Computed values

1. cubic HfCo2Ga (space group Fm-3m): SOGGA11 mean density of states in a window of roughly ±0.4 eV centred on E_F 0.621 states/eV per atom, spin polarization P close to the Fermi level 30.16 %, maximum atom-resolved spin moment 0.559 μ_B
2. orthorhombic Mn3Al2B2 (100) (space group Cmmm), thickness t = 7.1 Å: WC electron work function 3.72 eV
3. rhombohedral Cr2GaC (11-20) (space group R-3m), thickness t = 7.1 Å: PBEsol total magnetic moment per atom 0.61 μB per atom
4. trigonal Cd6SeTe5 (space group P3m1), neutral cadmium monovacancy (VCd) (site 4 of 6), calculated in a cell of 36 atoms: r2SCAN (remark: doubtful: the moment doesn't fit the electron count, so bands are partly filled on this k-mesh) calculated width of the largest electronic gap close to E_F 0.624 eV, calculated energy gap between occupied and unoccupied states 0.000 eV
5. tetragonal Ga3Al3P4As2 (space group P-4m2), neutral copper at an interstitial site (Cu(i)), calculated in a cell of 24 atoms: HSE06 calculated width of the largest electronic gap close to E_F 1.199 eV, calculated energy gap between occupied and unoccupied states 0.000 eV
6. triclinic GaAsS3Se (space group P1): HSE12 calculated width of the largest electronic gap close to E_F 2.822 eV, calculated energy gap between occupied and unoccupied states 2.822 eV
7. monoclinic Yb3LuO4Cl4 (space group Pm): rev-vdW-DF2 average distance from Yb to its 4 nearest neighbors 2.214 Å, average distance from Lu to its 4 nearest neighbors 2.221 Å
8. Ba2SeTe (space group Pmmn), (010) surface, 16.9 Å film: PBEsol CBM depth below vacuum 2.72 eV